Crystal  Space group  Case  Method  Remark  Result
PdV7Ge4  P-3m1  on the lattice of PdNi7Ge4  HSE06  -  average DOS within approximately ±0.4 eV of the Fermi level 0.610 states/eV per atom
orthorhombic Al₈SiCN₄S₂  Amm2, #38  uniaxial [100] strain of -4.5%, laterally clamped  BLYP  -  average DOS within approximately ±0.4 eV of the Fermi level 0.113 states/eV per atom
trigonal Lu₉Al₃SO₂  P3̄m1, #164  -  AM05  -  average DOS within approximately ±0.4 eV of the Fermi level 0.630 states/eV per atom
FeRh2Al  P4/mmm  spins parallel  LDA  -  average DOS within approximately ±0.4 eV of the Fermi level 0.673 states/eV per atom; spin polarisation in the vicinity of the Fermi level -64.27 %; max. atomic spin moment ms 3.104 μB
orthorhombic Sn₃Pb₃C₄Ge₂  Pmm2, #25  -  optPBE-vdW  -  average DOS within approximately ±0.4 eV of the Fermi level 0.173 states/eV per atom
trigonal Ta₂TiSi₃C₆  P3m1, #156  -  optB88-vdW  doubtful: the average over energy may be far from the value at the Fermi level itself, and can even change the other way  average DOS within approximately ±0.4 eV of the Fermi level 0.308 states/eV per atom
orthorhombic Fe₅Zn₂Si  Cmmm, #65  -  PBEsol  not the ground state  average DOS within approximately ±0.4 eV of the Fermi level 0.950 states/eV per atom; spin polarisation in the vicinity of the Fermi level -13.09 %; max. atomic spin moment ms 2.080 μB
trigonal TiMoVO₆  P3̄1c, #163  -  PBEsol  -  average DOS within approximately ±0.4 eV of the Fermi level 0.497 states/eV per atom; spin polarisation in the vicinity of the Fermi level 41.49 %; max. atomic spin moment ms 1.368 μB